Simulation summary

Compound & Space group & Theory & Shear modulus [GPa] & Young's modulus [GPa] \\
\hline
Al2Bi2CaMn4O16Pb & #6 & r2SCAN+U+rVV10 & 53 & 136 \\
GeIrSn2 & #14 & r2SCAN & 46 & 116 \\
HgZn3S4 & P63mc & r2SCAN+rVV10 & 27 & 73 \\
BaSr3Te2Se2 & R3m & r2SCAN & 24 & 59 \\
strontium metatantalate & #62 & r2SCAN & 82 & 205 \\
Al2B3O12Y3 & #230 & r2SCAN & 146 & 361 \\
Ag2GeMgO4 & #10 & r2SCAN & 49 & 133 \\
TiS & Pmmn & r2SCAN+rVV10 & 91 & 223 \\
In4LaNi & #63 & r2SCAN & 36 & 93 \\
Ru8GeSi7 & Pm-3m & r2SCAN & 117 & 307 \\
Ba2GeHfO3Zn & #129 & r2SCAN & 59 & 147 \\
O3RbSb & #34 & r2SCAN+rVV10 & 55 & 139 \\
Se3Si5Zr4 & #99 & PBEsol & 67 & 170 \\
Ba2O6PbTi & #225 & r2SCAN & 90 & 225 \\
C5CrTa5W & #8 & r2SCAN & 157 & 389 \\
AlNi4RuTe2 & #139 & r2SCAN & 22 & 54 \\
TeO3 & R-3c & r2SCAN+rVV10 & 117 & 265 \\
Mo31NO47Si & #1 & r2SCAN+U & 62 & 169 \\
Mg2Sc2Sn2O9 & P-3c1 & r2SCAN & 83 & 213 \\
MnFeCo2 & P4/nmm & r2SCAN & 109 & 268 \\
lanthanum vanadate & #14 & r2SCAN & 42 & 112 \\
AlOZr3 & #63 & r2SCAN & 82 & 207 \\
AlInKTe4Tl & #125 & r2SCAN+rVV10 & 16 & 39 \\
MgWO4 & P-1 & r2SCAN & 39 & 97 \\
Ba2Cu4Os2P5 & #139 & PBEsol & 44 & 114 \\
BaSr4O5 & R-3m & r2SCAN+rVV10 & 50 & 126 \\
FeO6Sr2Ti & #123 & r2SCAN+U & 112 & 278 \\
Ca3Ge2S2 & #166 & r2SCAN & 42 & 101 \\
C7NTi8 & #225 & r2SCAN & 206 & 492 \\
CuZn2GaTe4 & Pc & r2SCAN & 26 & 67 \\
NiCo2S4 & Fd-3m & r2SCAN & 60 & 158 \\
Na4Li3Ba8AgTe8F8 & Pmm2 & r2SCAN+rVV10 & 21 & 54 \\